Simulation summary

We ran GGA-PBEsol on a single Ru adatom on Rh(110) (remark: functionals disagree on its spin) and found that its d_min(adatom–Rh) at the saddle point of the lowest-energy hopping path is 2.33 angstrom, its h_TS of the easiest hop (zero at the clean surface's outermost atom) is 1.06 angstrom, its atoms-in-molecules (AIM) charge at the saddle point of the minimum-barrier hop is 0.13 e and its absolute Hirshfeld spin moment of the adatom at the saddle point of the easiest hop is 0.00 μB.